First-principles data

## Ag₆NbSbSe₆Te₂ in R3m
hybrid DFT (HSE06) results
formation energy referenced to the R3m phases of Ag₃NbSe₃Te and Ag₃SbSe₃Te: -0.968 meV per atom